Computed values

| Formula | Space group | Functional | Result |
|---|---|---|---|
| Ca13Al14 | C2/m | r2SCAN meta-GGA | Al 3p electron count per atom (filled states) 2.9; barycentre of the filled part of the Al 3p band referenced to the Fermi energy -1.97 eV |
| MoFe2B | Cmcm | r2SCAN meta-GGA | Mo 4d electron count per atom (filled states) 5.3; barycentre of the filled part of the Mo 4d band referenced to the Fermi energy -3.02 eV; Fe 3d electron count per atom (filled states) 6.7; barycentre of the filled part of the Fe 3d band referenced to the Fermi energy -2.85 eV; B 2p electron count per atom (filled states) 2.8; barycentre of the filled part of the B 2p band referenced to the Fermi energy -4.37 eV |
| BaLa2Sc2O7 | P42/mnm | r2SCAN meta-GGA | Ba 5p electron count per atom (filled states) 5.9; DOS-weighted average of E − E_VBM over occupied Ba 5p states -10.63 eV; La 5d electron count per atom (filled states) 1.2; DOS-weighted average of E − E_VBM over occupied La 5d states -1.91 eV; La 4f electron count per atom (filled states) 0.2; DOS-weighted average of E − E_VBM over occupied La 4f states -1.09 eV |
| Pb3TiO5 | P21 | r2SCAN meta-GGA | O 2p electron count per atom (filled states) 4.9; DOS-weighted average of E − E_VBM over occupied O 2p states -2.37 eV |
| C8H16N2O3 | P-1 | r²SCAN+rVV10 | C 2p electron count per atom (filled states) 2.7; DOS-weighted average of E − E_VBM over occupied C 2p states -4.54 eV; H 1s electron count per atom (filled states) 0.6; DOS-weighted average of E − E_VBM over occupied H 1s states -4.97 eV; O 2p electron count per atom (filled states) 4.8; DOS-weighted average of E − E_VBM over occupied O 2p states -3.02 eV |
| TlBiMnF6 | P-31c | r²SCAN+U | Bi 6p electron count per atom (filled states) 1.0; DOS-weighted average of E − E_VBM over occupied Bi 6p states -5.25 eV; Mn 3d electron count per atom (filled states) 5.1; DOS-weighted average of E − E_VBM over occupied Mn 3d states -1.72 eV; F 2p electron count per atom (filled states) 5.7; DOS-weighted average of E − E_VBM over occupied F 2p states -4.10 eV |
| SmNiSb2 | P4/nmm | r2SCAN meta-GGA | Sm 5d electron count per atom (filled states) 2.3; barycentre of the filled part of the Sm 5d band referenced to the Fermi energy -2.70 eV; Ni 3d electron count per atom (filled states) 9.0; barycentre of the filled part of the Ni 3d band referenced to the Fermi energy -1.78 eV; Sb 5s electron count per atom (filled states) 1.6; barycentre of the filled part of the Sb 5s band referenced to the Fermi energy -9.71 eV |
| Ti10Si3Sb3 | P-62m | r2SCAN meta-GGA | Ti 3d electron count per atom (filled states) 3.0; barycentre of the filled part of the Ti 3d band referenced to the Fermi energy -1.71 eV; Si 3p electron count per atom (filled states) 3.2; barycentre of the filled part of the Si 3p band referenced to the Fermi energy -3.17 eV; Sb 5s electron count per atom (filled states) 1.5; barycentre of the filled part of the Sb 5s band referenced to the Fermi energy -10.79 eV |